{"formula": "AlNaSi", "sg": "P4/nmm", "case": "neutral H at an interstitial site, 24-atom supercell", "xc": "r²SCAN", "remark": "doubtful: the average over energy may be far from the value at the Fermi level itself, and can even change the other way", "DOS near EF (about ±0.4 eV) [states/eV per atom]": 0.139}
{"formula": "CSi", "sg": "C2", "xc": "GFN1-xTB (tight binding)", "DOS near EF (about ±0.4 eV) [states/eV per atom]": 0.211}
{"formula": "Al", "xc": "PBEsol", "DOS near EF (about ±0.4 eV) [states/eV per atom]": 0.402}
{"formula": "CuPt", "sg": "P4/mmm", "case": "neutral H interstitial, 24-atom cell", "xc": "PBE", "DOS near EF (about ±0.4 eV) [states/eV per atom]": 0.693}
{"formula": "CGe7", "sg": "P3m1", "case": "In dopant on a Ge site (site 5 of 7), 1 in every 28 substituted", "xc": "rev-vdW-DF2", "DOS near EF (about ±0.4 eV) [states/eV per atom]": 0.161}
{"formula": "HfSi2Ti", "sg": "Cm", "xc": "PBE", "DOS near EF (about ±0.4 eV) [states/eV per atom]": 0.347}
{"formula": "Hf2VTiSi4", "sg": "Pm", "case": "Sc substituting for V, 1 in 4", "xc": "PBEsol", "DOS near EF (about ±0.4 eV) [states/eV per atom]": 0.435}
{"formula": "In4GaSb5", "sg": "R3m", "case": "Te substituting for Sb (site 3 of 5), 20% Te", "xc": "WC", "remark": "doubtful", "DOS near EF (about ±0.4 eV) [states/eV per atom]": 0.274}